First-principles data

HSE06 predicts that Ti2AlO5 (Cmcm, No. 63) has an electronic density of states near the Fermi level (within about 0.4 eV) of 0.157 states/eV per atom.
r2SCAN predicts that a Cu atom occupying a Zn lattice site (Cu(Zn)) in Au3Ag2Zn2 (C2/m, No. 12) (substitution level 1/8) has a lattice parameter a of 9.024 Å, a lattice parameter b of 3.996 Å, a lattice parameter c of 6.485 Å, an average nearest-neighbor distance at the 12-coordinate dopant site of 2.829 Å and a volume change per atom of -0.573 %.
SOGGA gives a neutral H interstitial defect (H(i)) in BaSr3Zn2 (C2/m, No. 12) (36-site supercell, all Δμ = 0 relative to the elemental phases) (remark: doubtful: it includes the strain energy of another functional's geometry) a ΔEf of -0.63 eV.
r2SCAN predicts that Sr2Ir4InSb3 (C222) has an electronic density of states near the Fermi level (within about 0.4 eV) of 0.524 states/eV per atom.
r2SCAN+rVV10 gives N substituting for C (site 3 of 6) in Sn3Si5C6Ge2 (R3m) (16.7% N) a lattice parameter a of 3.256 Å, a lattice parameter c of 77.77 Å, an average nearest-neighbor distance at the 4-coordinate dopant site of 2.150 Å and a volume change per atom of -0.511 %.
PBEsol gives a neutral Au vacancy defect (Vac(Au)) in Rb2CuAuCl6 (I4/mmm, No. 139) (supercell of 40 atoms) (remark: doubtful: the moment doesn't fit the electron count, so bands are partly filled on this k-mesh) a total spin moment per cell of 0.750 μB and a largest local spin magnetic moment μ_spin of 0.171 μB.
vdW-DF2 predicts that a neutral Y vacancy defect (Vac(Y)) (4-fold site) in Y3Al2 (P4/mbm, No. 127) (supercell size: 30 atoms, chemical potential limit: Al-rich) (remark: doubtful: it includes the strain energy of another functional's geometry) has a ΔEf of 1.08 eV.
HSE06 predicts that the (100) surface of Cs2CuMnCl6 (I4/mmm) (14.4 Å film) has a net magnetic moment μ of 0.40 μ_B/atom.